DFT results

Al₂SiO₅ (Cmcm, #63) | PBE+D3 | energy relative to the P-1 phase 89.73 meV/atom